DFT results

Crystal & Space group & Case & Functional & Result \\
\hline
orthorhombic AgCu₄NiSn₂ & No. 25 & -3% axial strain in the [010] direction & MS1 & DOS within ~0.2 eV of EF 0.333 states/eV per atom \\
orthorhombic Al₆CuNi₂Pt₃ & No. 65 & - & r²SCAN & lattice parameter a 5.785 angstrom; unit-cell parameter b 17.47 angstrom; unit-cell edge length c 3.174 angstrom; density 9.606 g/cm3; avg. NN distance rNN 2.580 angstrom; shortest Ni–neighbor distance in the first coordination shell 2.564 angstrom \\